Simulation summary

When a free-standing (101) film of 4 cation layers cut from anatase (I41/amd) TiO2 (2×1 cell, with 5 H2O taken up on each face per 39 Å² cell) is calculated with r²SCAN+rVV10 (remark: not checked against measurements; these methods wrongly put other TiO2 phases below rutile), the 0 K formation energy E_f relative to bulk rutile (P42/mnm) and H2O(g) is -311.2 meV per cation and the E_bulk(parent crystal) − E_bulk(rutile, P42/mnm) is -4.3 meV per cation.